{"formula": "β-Ga2O3", "sg": "C2/m", "case": "Mg on Ga's site next to a vacancy of O, charge -1, on the O site with 3 Ga at 1.84 to 1.94 Å and the Ga site with 6 O at 1.94 to 2.07 Å", "xc": "r2SCAN", "remark": "the vacancy's electrons may be shared out unevenly", "avg. Bader charge (2 O sites, 2.2 Å from defect center) [e]": -1.36, "avg. Bader charge (2 O sites, 2.3 Å from defect center) [e]": -1.36, "avg. Bader charge (2 Ga sites, 2.4 Å from defect center) [e]": 1.29, "Bader charge on a single O atom at 2.9 Å from the defect centre [e]": -1.31, "Bader charge on a single O atom at 3.0 Å from the defect centre [e]": -1.36, "avg. Bader charge (3 O sites, 3.1 Å from defect center) [e]": -1.30}
{"formula": "bare alpha-Al2O3 (1-102)", "case": "surface O atom (bonded to 4 Al; 0.9 Å below the surface's top heavy atom; one of 10 alike)", "xc": "r²SCAN on r²SCAN+rVV10 geometries", "net Bader charge of the oxygen atom in the ground state [e]": -1.68, "net Bader charge of the core-ionized oxygen atom, core-hole charge included [e]": -0.97}
{"formula": "IGZO", "sg": "P2/m, No. 10", "case": "vacancy–Al defect pair (Va_O–Al_Ga), Ga/Zn row ordering, q = 0, O site with 2 × Ga at 1.88–2.15 Å and 2 × Zn at 1.97 Å", "xc": "r2SCAN", "remark": "the vacancy's electrons may be shared out unevenly", "avg. Bader charge (4 O sites, 3.4 Å from defect center) [e]": -1.30, "Bader charge on a single O atom at 4.0 Å from the defect centre [e]": -1.29, "avg. Bader charge (2 O sites, 4.1 Å from defect center) [e]": -1.28}
{"formula": "bixbyite indium oxide", "case": "substitutional W impurity at the In site, charge state +3, at the In site coordinated by 6 O at 2.13–2.23 Å", "xc": "r2SCAN", "avg. Bader charge (4 O sites, 1.9 Å from defect center) [e]": -1.18, "avg. Bader charge (2 O sites, 2.1 Å from defect center) [e]": -1.27, "avg. Bader charge (6 In sites, 3.4 Å from defect center) [e]": 1.93, "avg. Bader charge (2 O sites, 3.8 Å from defect center) [e]": -1.27, "Bader charge on a single In atom at 3.9 Å from the defect centre [e]": 1.94}